DFT results

When Bi₂Sb₄O₈BrCl [I4/mmm] is calculated with DFT-r2SCAN, the calculated band gap Eg is 1.01 eV.

When the GaB₄As₅(100) surface [Imm2] (6.9 Å thick film) is calculated with DFT-HSE06, the calculated band gap Eg is 1.17 eV.

We ran DFT-HSE06 on a (001) film of Mo (about 8 Å thick, with Fe for the outermost Mo) and found that its calculated band gap Eg is 0.00 eV.

We ran HSE12 on the Al₂PSb(110) surface [I4̄2d] (4.1 Å thick film) and found that its calculated band gap Eg is 2.73 eV.